At the r²SCAN level, 4H-germanium(0001) surface (20.0 Å film, hydrogen-capped) shows an ionisation energy of 4.33 eV.